Computed values

C (Fd-3m), Ge on C's site next to O on C's site, charge -1, spin 1/2, about C1 symmetry, nucleus: C with 4 C at 1.48 to 1.56 Å, 1.48 Å from the atom with the most spin / r2SCAN on HSE06 geometries (remark: in a test radical the isotropic part was over 25% off the all-electron value) / isotropic ¹³C hyperfine coupling a -26.3 MHz / axial ¹³C hyperfine coupling b (A∥ = a + 2b) 1.54 MHz
4H-SiC (P63mc, No. 186), C_Si-Mg_Si associate, 4H polytype, charge -1, spin 1/2, on the quasi-cubic site of Si and the quasi-cubic site of Si, about C1 symmetry, nucleus: C with 3 Si at 1.82 to 1.83 Å and 1 Mg at 2.08 Å, 3.42 Å from the atom with the most spin / PBEsol on HSE06 geometries (remark: rough, as it's sensitive to the k-mesh) / isotropic ¹³C hyperfine coupling a 2.57 MHz / axial ¹³C hyperfine coupling b (A∥ = a + 2b) 3.04 MHz